Calculated properties

At the DFT (r2SCAN) level, LaMn12B6 in C2/m shows a heat of formation of -0.22 eV/atom.
At the hybrid DFT (HSE06) level, La4O4Te3I4 in #3 shows a theoretical minimum direct band gap of 2.06 eV.
At the hybrid DFT (HSE06) level, SrGaGeH in P3m1 shows a V/N of 19.3 Å³/atom.
According to hybrid DFT (HSE06), SrCaSbH in #63 has a theoretical minimum direct band gap of 2.04 eV, a crystallographic density Dx of 3.99 g/cc and an energy above the convex hull of competing phases of -54 meV per atom.
According to DFT (r2SCAN), TaN in P-62m has a modulus of elasticity in shear of 199 GPa and a Young's modulus (Y) of 497 GPa. In experiments on it, the Young's modulus is 575.65 GPa (ε, 293 K).
According to DFT (r2SCAN), Cs6Cr5S8 in #8 has a max. atomic moment of 3.16 Bohr magnetons, a saturation magnetization of 0.00 T and a lowest energy among non-FM spin configurations, referenced to FM of -322 meV per magnetic atom.
At the DFT (r2SCAN) level, Sr2YNbO6 in #107 shows a magnetization M of 0.00 μB per atom.
At the DFT (r2SCAN) level, Co3Fe3O8 in #8 shows a crystallographic density Dx of 5.53 g/cc, an energy above the convex hull of competing phases of 32 meV per atom and a cohesive energy per atom of 5.11 eV/atom.